Calculated properties

## sinoite (disilicon dinitride oxide), aluminum substituting for silicon paired with boron substituting for silicon, most stable geometry for each charge state
HSE06 hybrid DFT results
remark: the supercell may bias an open shell's anisotropy; its two charges lie on unlike sites or axes; not checked against measurements
(+1/0) charge transition level above the VBM at -1.5% hydrostatic volume change: 0.097 eV
(+1/0) charge transition level above the VBM at +1.5% hydrostatic volume change: 0.027 eV
ε(+1/0) − E_VBM at -2% biaxial (001) strain: 0.217 eV
(+1/0) charge transition level above the VBM at -1% strain under uniaxial stress along [100]: 0.088 eV
(+1/0) charge transition level above the VBM at +1% strain under uniaxial stress along [100]: 0.030 eV

## rutile GeO₂ (P42/mnm) containing 1.5×10²¹ cm⁻³ substitutional Ta on Ge sites (4.17% site fraction), periodic charge-neutral doping, pristine r2SCAN lattice constants, SOC not included
r2SCAN meta-GGA results
remark: not checked against measurements; dopant states pin the Fermi level, so the carrier count is an estimate
total magnetic moment per dopant: 0.86 μ_B
local spin moment m_Ta: 0.60 μ_B
moment carried by the atoms neighbouring tantalum: -0.05 μ_B

## (111) surface of germanium with every outermost atom terminated by a single hydrogen atom, etch step (*Ge)GeH3 → *GeH + GeH2(g) (GeH2 leaving), A_cell = 1.25 nm²
rev-vdW-DF2//r2SCAN+rVV10 results
remark: r2SCAN+rVV10 missed its lab check on barriers; a lower path may exist; the products lie above the transition state; the saddle covers only part of the step
ΔE‡: 1.42 eV
overall energy barrier (largest increase from any state to a subsequent one, including desorption): 2.20 eV

## Si(CH₃)₃(OC(CF₃)(CHC(CF₃)(O)))* → Si(CH₃)₂(OC(CF₃)(CHC(CF₃)(O)))* + CH₃* on the Cu(111) surface
harmonic transition-state theory on rev-vdW-DF2 results
remark: this method missed its lab check on barriers
lg(k_fwd/s⁻¹) at 200 °C: -5.3
lg(k_fwd/s⁻¹) at 300 °C: -2.2
lg(k_fwd/s⁻¹) at 400 °C: 0.1
lg(k_rev/s⁻¹) at 300 °C, site-normalised, unit coverages: 3.1
log10 γ at 300 °C, γ = reaction probability per gas-surface collision: -14.9

## amorphous Ga2O3, 13 O atoms (those within 4 Å of the defect) at an O vacancy holding one H (charge -1; as H on metal; the missing O was bonded to 3 Ga; nearest metals Ga at 1.5 Å, Ga at 1.8 Å, Ga at 2.2 Å, Ga at 3.3 Å and Ga at 3.4 Å)
r2SCAN meta-GGA results
remark: not checked against measurements; a learned potential made the glass; metals trap two of the electrons; without the cell's charged background, about 0.2 eV higher per unit of positive charge
mean initial-state chemical shift in O 1s binding energy with respect to the same sites in the defect-free host: -0.14 eV

## α-cristobalite SiO₂(101) with a single-silanol density of 4.9 nm⁻², reaction Sn-O-H* + Sn(NMe2)4 → Sn-O-Sn(NMe2)3* + HNMe2 (next cycle's ligand exchange; following O-H* + SnCl4 → O-SnCl3* + HCl and then O-SnCl3* + H2O → O-SnCl2(OH)* + HCl and then O-SnCl2(OH)* + H2O → O-SnCl(OH)2* + HCl and then O-SnCl(OH)2* + H2O → O-Sn(OH)3* + HCl; the grafted Sn is bonded to one O and one OH of the surface), A_cell = 1.63 nm²
r2SCAN+rVV10 results
remark: this method missed its lab check on barriers; a barrierless path may exist; the starting surface has a lower form
energy barrier relative to the adsorbed reactants: 0.28 eV
ETS relative to the separated reactants: -1.91 eV
reverse activation energy relative to the adsorbed products: 0.88 eV
overall energy barrier including desorption (largest rise from any state to a subsequent one): 1.42 eV

## 4H-silicon carbide, fluorine substituting for carbon paired with germanium substituting for silicon, 4H polytype, charge +1, on the C site with 4 Si at 1.89 Å and the Si site with 4 C at 1.89 to 1.90 Å, atom: F with 2 Si at 1.79 to 1.80 Å, part of the defect
HSE06 ΔSCF on r2SCAN geometries results
remark: such values missed their lab check, which had only other elements
F 1s binding energy minus that of fluorine substituting for carbon in charge state +1: 0.00 eV

## GaN(101̄0) (clean surface), surface Ga atom (bonded to 3 N, and to F of the adsorbate; 0.1 Å below the adsorbate-free surface's top heavy atom; Ga-N 1.83 to 1.93 Å, Ga-adsorbate F 2.04 Å) beside intact adsorbed SiF4, surface coverage 1.01 nm⁻²
r2SCAN ΔSCF on r2SCAN+rVV10 geometries results
remark: its lab check passed, but had no case like this; partly dissociated, with a bond stretched by over 18%; its calibration, in a metal, may not carry over
binding energy Eb of the gallium 2p3/2 level with respect to the vacuum level of the surface without adsorbates (calibrated to one measured line): 1122.16 eV

## ligand swap between (COD)Pt(CH₃)₂ and SiH₂Cl₂ in the gas phase, forming (COD)PtH(CH₃) + SiHCl₂CH₃, cod: 1,5-cyclooctadiene
ωB97X-D3(BJ) results
R_Pt–C (reacting bond in reactant 1): 2.06 Å
Mayer bond order of the first reactant's reacting platinum–carbon bond: 0.93
Hirshfeld partial charge on the Pt atom of the first reactant: 0.36 e
bond distance d(Si–H) (reactant 2, reacting bond): 1.47 Å
Mayer bond order in reactant 2 of the Si–H bond involved in the reaction: 0.94
Si Hirshfeld charge (reactant 2): 0.35 e

## Bi on Ni's site in amorphous Ni50Ta50, mean over sites
RPBE on r2SCAN geometries results
remark: not checked against measurements; a learned potential made the glass; only 2 sites gave a value; sites were chosen for an easy hop of the host's atom
energy gained on bringing a Ni vacancy from far away to a neighbouring site: 0.66 eV

## carbon [Fd3̄m], vacancy paired with interstitial hydrogen, charge -2, Cs symmetry, local vibrational mode: the highest of 2, mainly a stretch of C-H
PBEsol at r2SCAN's lattice results
remark: may depend on the cell's size and k-points; rough, as the stretch pulls hard on its neighbours
mode frequency (harmonic): 2552 cm-1

## diffusion of the pair of substitutional Si and a vacancy on Cu sites along the (211) twin boundary in θ-CuAl2
RPBE results
remark: not checked against measurements
energy change on moving the defect from bulk CuAl₂ to the boundary (negative if energetically favourable): -0.44 eV

## monoclinic HfO2 [P21/c], In on Hf's site next to Nb on Hf's site, net spin 1 μB at charge +1 and 0 μB at charge 0
HSE06 hybrid DFT results
remark: such values missed their lab check
ħΩ (charge +1, +1/0 configuration coordinate): 26 meV
reorganisation energy λ for q = 0, starting at the q = +1 equilibrium geometry: 1.26 eV
Huang–Rhys factor on the q = 0 potential energy surface, starting from the q = +1 structure: 37
ħΩ (charge 0, +1/0 configuration coordinate): 29 meV
emission linewidth at 0 K for electron capture by the +1 charge state: 0.53 eV

## amorphous ternary oxide containing indium and zinc in a mole ratio of 1 to 1, O atom (bonded to 2 In and 1 Zn; 1.81 Å from the defect) at interstitial H (charge +1; as a hydroxyl; nearest metals In at 2.6 Å, In at 2.7 Å, In at 2.8 Å, Zn at 3.0 Å and In at 3.1 Å)
r2SCAN meta-GGA results
remark: not checked against measurements; a learned potential made the glass; without the cell's charged background, about 0.2 eV higher per unit of positive charge; with the core hole its sign may differ
initial-state O 1s core-level shift (CLS) from the mean O binding energy in the defect-free film: -0.04 eV
initial-state O 1s core-level binding energy shift relative to the same atom in the defect-free structure: 0.31 eV

## ligand redistribution TiHCl₃(g) + SiH₄(g) → TiH₂Cl₂(g) + SiH₃Cl(g)
transition-state theory with Eckart tunneling on ωB97M-V//ωB97X-D3(BJ) results
remark: not checked against measurements
common logarithm of the high-pressure limiting rate coefficient in cm³ molecule⁻¹ s⁻¹ at 100 °C: -27.7
common logarithm of the high-pressure limiting rate coefficient in cm³ molecule⁻¹ s⁻¹ at 200 °C: -24.7
common logarithm of the high-pressure limiting rate coefficient in cm³ molecule⁻¹ s⁻¹ at 300 °C: -22.7
common logarithm of the high-pressure limiting rate coefficient in cm³ molecule⁻¹ s⁻¹ at 400 °C: -21.3

## O-precovered Ru(0001) (0.25 ML, hcp sites, 2×2), C atom (bonded to 3 C and Ru; one of 3 alike) of intact adsorbed (2,4-dimethylpentadienyl)(ethylcyclopentadienyl)ruthenium, surface coverage 0.99 nm⁻²
RPBE ΔSCF on r2SCAN+rVV10 geometries results
remark: not checked against measurements
core-level C 1s binding-energy shift (relative to C bonded to 3 C and Ru in gaseous Ru(EtCp)(dmpd), a mean over 3 such atoms, after adding the adsorbate-free surface's work function): 0.21 eV